DFT (r2SCAN) run on La7Ga3 in P63mc finished: calculated band gap = 0.0 eV
DFT (r2SCAN) run on RbLi(NO3)2 in P-4m2 finished: calculated band gap = 3.9 eV
r²SCAN+rVV10 run on Ga(CO3)F in I4/m finished: calculated band gap = 5.2 eV
r²SCANh run on Y6O8(O2) in C2/m finished: calculated band gap = 5.2 eV
r²SCAN+U run on CuFe2O4 in Imma finished: calculated band gap = 1.7 eV
DFT (r2SCAN) run on ZnO in Cmcm finished: calculated band gap = 1.3 eV [expt.: ZnO (phase not stated): band gap 3.44 eV (direct, extrapolated to 0 K)]
DFT (r2SCAN) run on FeGa2Sn in C2221 finished: calculated band gap = 0.0 eV
hybrid DFT (HSE06) run on GeSiO4 in I-4 finished: calculated band gap = 6.8 eV
DFT (r2SCAN) run on TiCr2Ir3 in C2/m finished: calculated band gap = 0.0 eV
DFT (PBEsol) run on Y3Fe4Ni2Ge6 in I4/mmm finished: calculated band gap = 0.0 eV
DFT (r2SCAN) run on Li7O3 in P2/m finished: calculated band gap = 0.0 eV
DFT (r2SCAN) run on Ba3Sr5Si16 in Pm finished: calculated band gap = 0.9 eV